Simulation summary

Calculations on type-VIII clathrate Si (under 2 GPa) with GLLB-SC yield a direction-averaged hole mass mh (harmonic mean) of 0.428 m₀. In the lab, Si (Fd-3m) at ambient pressure shows a hole mass of 0.49 m_e (300 K).

Calculations on ZnCdGeO4 (#74) (+1.5% equibiaxial strain in (010), other strain components zero) with DFT-PBEsol (remark: doubtful) yield a direction-averaged hole mass mh (harmonic mean) of 2.713 m₀ and a strain-induced change in total energy of 5.459 meV atom⁻¹.

Calculations on AlYN2 (#141) with DFT-PBEsol yield a direction-averaged hole mass mh (harmonic mean) of 0.440 m₀.

Calculations on SnPbP2 (#160) with PBE+D3 yield a direction-averaged hole mass mh (harmonic mean) of 0.414 m₀.

Calculations on BaCaZr2O6 (Amm2) with DFT-PBE (remark: doubtful) yield a direction-averaged hole mass mh (harmonic mean) of 1.849 m₀.

Calculations on an isolated sheet of GaIn2Se3 (εxx = +1%, other strain components zero, x ∥ shortest lattice vector) with DFT-PBEsol yield a direction-averaged hole mass mh (harmonic mean) of 3.111 m₀, a strain-induced change in total energy of 0.556 meV atom⁻¹ and a uniaxial membrane stress (negative in compression) of 0.590 N/m.

With DFT (LDA), we obtain for YSc2Ga2N5 (Imm2) (remark: doubtful) a direction-averaged hole mass mh (harmonic mean) of 0.510 m₀.

Calculations on LiRbFBr (#160) with r2SCAN+D4 (remark: doubtful) yield a direction-averaged hole mass mh (harmonic mean) of 1.184 m₀.

With RPBE, we obtain for LiNaSb2F12 (#166) ((10-10)-plane biaxial strain: -0.8%) (remark: doubtful) a direction-averaged hole mass mh (harmonic mean) of 4.927 m₀.

Calculations on GaAgSeS (#24) with DFT-PBEsol yield a direction-averaged hole mass mh (harmonic mean) of 0.221 m₀.

Calculations on In2Sc2YN5 (#160) (uniaxial [11-20] strain of -0.75%) with DFT-PBEsol yield a direction-averaged hole mass mh (harmonic mean) of 0.407 m₀, a strain-induced change in total energy of 0.709 meV atom⁻¹ and a uniaxial stress (+ tensile, − compressive) of -2.333 GPa.

With PBE+D3, we obtain for GaAlO3 (R3c) (-3% biaxial strain in the (0001) plane) a direction-averaged hole mass mh (harmonic mean) of 1.429 m₀.

With PBEsol+D3, we obtain for BeCaO4 (#14) a direction-averaged hole mass mh (harmonic mean) of 2.348 m₀.

With GLLB-SC, we obtain for an isolated sheet of ZrSSe a direction-averaged hole mass mh (harmonic mean) of 0.253 m₀.

With DFT-r2SCAN, we obtain for Ti2HfBa3O9 (#25) (remark: doubtful) a direction-averaged hole mass mh (harmonic mean) of 1.301 m₀.

Calculations on V2FeAuO7 (#5) with DFT-PBE (remark: doubtful) yield a direction-averaged hole mass mh (harmonic mean) of 2.003 m₀.